* TaNb3N4O4 in Cm: DFT (PBEsol) volume 13.5 Å³/atom
* ordered Sn0.5Si0.5O2 in Pnc2: SevenNet-0+D3(BJ) (machine-learned potential) (remark: doubtful: it relaxed to a cell whose proportions differ from the given one's by over 8%) volume 10.3 Å³/atom